Simulation summary

gaseous V(O)H2, name: dihydridooxovanadium by binary-encounter-Bethe (BEB) theory on Hartree-Fock orbitals with an ωB97M-V threshold (remark: not checked against measurements; its ionization threshold is unsure) -> Maxwell-averaged electron ionisation rate coefficient ⟨σv⟩ at T$_e$ = 2 eV 1.2e-16 m³/s, Maxwell-averaged electron ionisation rate coefficient ⟨σv⟩ at T$_e$ = 3 eV 1.1e-15 m³/s, Maxwell-averaged electron ionisation rate coefficient ⟨σv⟩ at T$_e$ = 5 eV 7.5e-15 m³/s, Maxwell-averaged electron ionisation rate coefficient ⟨σv⟩ at T$_e$ = 10 eV 4e-14 m³/s